Simulation summary

Q: What does HSE06 give for H_i point defect near the interface of a-Al2O3 on a-SiO2 (3.6 Å from interface 2 in a-SiO2, bonded to 1 O for q = +1 and to 1 Si for q = -1) (remark: one site in one model; a metastable level; a lower state of another sort isn't counted; this method missed its lab check)?
A: The transition level above valence band of amorphous Al2O3 (+1/0) is 4.94 eV, the transition level below conduction band of amorphous Al2O3 (+1/0) is 0.49 eV, the transition level above valence band of amorphous SiO2 (+1/0) is 5.43 eV, the transition level below conduction band of amorphous SiO2 (+1/0) is 2.04 eV, the transition level above valence band of amorphous Al2O3 (0/-1) is 3.26 eV and the transition level below conduction band of amorphous Al2O3 (0/-1) is 2.18 eV.